Task: estimate the TASK on r2SCAN+rVV10 geometries result for O-substituted 2H-WSe2 (P63/mmc, 6.25% of the Se sublattice, 2.0×10²¹ dopants/cm³) (layered bulk, neutral dopants in a periodic supercell, undoped r2SCAN+rVV10 lattice parameters, without SOC) (remark: not checked against measurements).
Answer: band velocity relative to the undoped band's (corrected for the array's band folding, conduction band, at the level that one electron per dopant would reach) 0.83, spectral weight kept by the unfolded band (conduction band, at the level that one electron per dopant would reach) 70 %, share of the band on O (conduction band, at the level that one electron per dopant would reach) 2.2 % and share of the band on the replaced atom before doping (conduction band, at the level that one electron per dopant would reach) 2.3 %

Q: What does TASK on r2SCAN geometries give for crystalline ZnTe (F-43m) containing 6.25 As_Te impurities per hundred Te sites (1.1×10²¹ cm⁻³) (non-SOC calculation, ordered array of charge-neutral dopants, undoped r2SCAN+rVV10 cell parameters) (remark: not checked against measurements)?
A: The band velocity relative to the undoped band's (corrected for the array's band folding, at the Fermi surface) is 0.99, the spectral weight kept by the unfolded band (at the Fermi surface) is 86 %, the share of the band on As (at the Fermi surface) is 9.4 % and the share of the band on the replaced atom before doping (at the Fermi surface) is 5.1 %.

Q: What does LAK on r2SCAN geometries give for crystalline BAs (F-43m) containing 3.12 Ge_As impurities per hundred As sites (1.1×10²¹ cm⁻³) (periodic neutral impurities, r2SCAN lattice of the undoped host, spin-orbit coupling neglected) (remark: not checked against measurements)?
A: The band velocity relative to the undoped band's (corrected for the array's band folding, at the Fermi surface) is 0.98, the spectral weight kept by the unfolded band (at the Fermi surface) is 93 %, the share of the band on Ge (at the Fermi surface) is 5.3 % and the share of the band on the replaced atom before doping (at the Fermi surface) is 1.7 %.

Q: What does DFT (r2SCAN) give for InN (P63mc) with Sn on 6.25% of the In sites (2.0×10²¹ cm⁻³) (periodic array of neutral dopants, at the undoped r2SCAN lattice, no spin-orbit coupling) (remark: not checked against measurements)?
A: The band velocity relative to the undoped band's (corrected for the array's band folding, at the Fermi surface) is 1, the spectral weight kept by the unfolded band (at the Fermi surface) is 96 %, the share of the band on Sn (at the Fermi surface) is 3.8 % and the share of the band on the replaced atom before doping (at the Fermi surface) is 2.5 %.

Q: What does DFT (r2SCAN) give for carbon-doped AlAs (F-43m) with a dopant concentration of 3.4×10²⁰ atoms/cm³ (1.56% of the arsenic replaced) (periodic neutral impurities, r2SCAN lattice of the undoped host, spin-orbit coupling neglected) (remark: not checked against measurements)?
A: The band velocity relative to the undoped band's (corrected for the array's band folding, at the Fermi surface) is 0.98, the spectral weight kept by the unfolded band (at the Fermi surface) is 97 %, the share of the band on C (at the Fermi surface) is 0.9 % and the share of the band on the replaced atom before doping (at the Fermi surface) is 1.3 %.

Task: estimate the TASK on r2SCAN geometries result for rutile GeO2 (P42/mnm) containing 2.2×10²¹ cm⁻³ substitutional Sb on Ge sites (6.25% site fraction) (periodic neutral impurities, r2SCAN lattice of the undoped host, spin-orbit coupling neglected) (remark: not checked against measurements).
Answer: band velocity relative to the undoped band's (corrected for the array's band folding, at the Fermi surface) 0.98, spectral weight kept by the unfolded band (at the Fermi surface) 82 %, share of the band on Sb (at the Fermi surface) 18 % and share of the band on the replaced atom before doping (at the Fermi surface) 3.5 %